Computed values

Formula & Space group & System & Method & Remark & Result & observed \\
\hline
HfTi2TaN4 & P3m1 & - & GGA-PBEsol & doubtful: it includes the strain energy of another functional's geometry & energy of formation -1.96 eV per atom & - \\
Hf₂NiSi₄Ta & Pm, No. 6 & - & r2SCAN+rVV10 & - & density of states within about 0.2 eV of the Fermi level 0.403 states/eV per atom & - \\
zinc monoselenide (ZnSe) & P4/nmm, No. 129 & -1.5% biaxial strain parallel to (001) & PBE+D3(BJ) & - & static permittivity 12.1 & unstrained ZnSe (cubic, F-43m): static permittivity = 9.1 (300 K) \\
2H-metallic silver & - & - & SevenNet-0 (machine-learned potential) & without LO-TO splitting & top optical phonon 155 cm⁻¹ & - \\
IrMoO₄ & Cmmm, No. 65 & - & DFT-LDA & not the ground state & density of states at the Fermi level 0.514 states/eV per atom; largest spin moment on one atom 0.001 μB & - \\
Ag2NiSn & Pm & - & GGA-PBE & - & energy of formation 0.03 eV per atom & - \\
Ge₂Mn₃NiO₈ & Imma, No. 74 & - & r2SCAN meta-GGA & - & net moment 0.21 μB per atom & - \\
Ga₂La₂LiZn & P-6m2, No. 187 & - & MACE-MPA-0 (machine-learned potential) & doubtful: it relaxed to a cell whose proportions differ from the given one's by over 8% & bulk modulus 44 GPa & - \\
NbPt₃S₆Se₂ & P2/m, No. 10 & -2% biaxial strain parallel to (100) & GFN1-xTB (tight binding) & - & volume 16.9 Å³ per atom & - \\
MoS₃TeW & P3m1, No. 156 & +2% biaxial strain parallel to (0001) & PBE0@PBE & doubtful: the step to a band edge, which was taken from another method's bands, may not hold here & theoretical band gap 1.32 eV & - \\
BaNi₂Sb₂Ti & R3m, No. 160 & uniaxially strained by -2% along [0001] & GGA-PBE & - & density of states within about 0.2 eV of the Fermi level 0.357 states/eV per atom & - \\
MoSi₆W₂ & C222, No. 21 & ε_biax = -3.6% in the (010) plane, all other strains zero & HSEsol & - & theoretical band gap 0.16 eV & - \\